First-principles data

an isolated pair of neutral Tc and Tl atoms (lowest electronic state found, positive if the Tl end is positive) was studied in scalar-relativistic r2SCAN, where its dipole moment at a separation of 0.4 Å equals -3.47 D, its dipole moment at a separation of 0.45 Å equals -2.45 D, its dipole moment at a separation of 0.5 Å equals -3.98 D, its dipole moment at a separation of 0.6 Å equals -6.06 D, its dipole moment at a separation of 0.7 Å equals -5.29 D and its dipole moment at a separation of 0.8 Å equals -5.05 D.
Within PBE0-D3(BJ), gaseous As(SiH3)3 is found to have a dipole moment μ of 0.21 D, an E_HOMO of -7.46 eV, a computed E_gap (HOMO-LUMO) of 6.90 eV, a zero-point correction of 198.8 kJ/mol, a standard molar entropy at 298 K of 400 J/(mol K) and a harmonic vibrational frequency of the most intense IR band of 866 cm-1.
Within scalar-relativistic r2SCAN, a neutral Ir atom interacting with a neutral Hg atom in vacuum (lowest electronic state found, positive if the Hg end is positive) is found to have a dipole moment at a separation of 0.45 Å of -0.11 D, a dipole moment at a separation of 0.5 Å of -0.04 D, a dipole moment at a separation of 0.6 Å of -1.97 D, a dipole moment at a separation of 0.7 Å of -2.20 D, a dipole moment at a separation of 0.8 Å of -1.58 D and a dipole moment at a separation of 0.9 Å of -1.61 D.
Within ωB97M-V without VV10//ωB97X-D3(BJ), gaseous WSCl4 (name: tetrachlorosulfidotungsten) is found to have a permanent dipole moment of 1.30 D.